DFT results

With PBEsol, we obtain for the neutral Pt_{Ca} defect in monoclinic CaPt3P (Pm, monoclinic) (30-atom cell, from the pure elements) a formation enthalpy of 3.30 eV.